Computed values

[ωB97X-D3(BJ)] gaseous TiCl3(OAc), name: (acetato)trichlorotitanium: E_ZPE = 1.535 eV
[ωB97X-D3(BJ)] gaseous Zr(SH)⁻, singlet, rearranged, anion of: (sulfanyl)zirconium: E_ZPE = 0.146 eV
[ωB97X-D3(BJ)] gaseous InMe2(acac)⁻, doublet, anion of: (acetylacetonato)dimethylindium: E_ZPE = 4.902 eV
[ωB97X-D3(BJ)] gaseous SnMe3(SMe)⁺, doublet, cation of: (methanethiolato)trimethyltin: E_ZPE = 4.013 eV
[ωB97X-D3(BJ)] gaseous MnOBr2⁺, quintet, rearranged, cation of: dibromooxomanganese: E_ZPE = 0.121 eV
[ωB97X-D3(BJ)] gaseous In(iPr-fmd)2, name: bis(N,N'-diisopropylformamidinato)indium: E_ZPE = 11.833 eV
[ωB97X-D3(BJ)] gaseous NiCl2(NCMe)⁻, doublet, in loosely held pieces, anion of: (acetonitrile)dichloronickel: E_ZPE = 1.314 eV
[ωB97X-D3(BJ)] gaseous ZrCl2(OEt), name: dichloro(ethoxo)zirconium: E_ZPE = 1.977 eV
[ωB97X-D3(BJ)] gaseous MoCl2Br2, name: dibromodichloromolybdenum: E_ZPE = 0.120 eV, lowest vibrational frequency in the harmonic approximation = 66 1/cm, highest vibrational frequency in the harmonic approximation = 453 1/cm
[ωB97X-D3(BJ)] gaseous TeI⁺, triplet, cation of: tellurium monoiodide: E_ZPE = 0.017 eV, harmonic wavenumber (ωe) = 280 1/cm
[ωB97X-D3(BJ)] gaseous Te(SiH3)Cl⁺, doublet, cation of: chloro(silyl)tellurium: E_ZPE = 0.721 eV, lowest vibrational frequency in the harmonic approximation = 84 1/cm, highest vibrational frequency in the harmonic approximation = 2333 1/cm
[ωB97X-D3(BJ)] gaseous SiH2FBr⁺, doublet, cation of: bromofluorosilane: E_ZPE = 0.549 eV, lowest vibrational frequency in the harmonic approximation = 175 1/cm, highest vibrational frequency in the harmonic approximation = 2347 1/cm